{"compound": "Nb2S5", "space_group": "Pbam", "method": "SCAN", "calculated smallest direct gap [eV]": 0.640}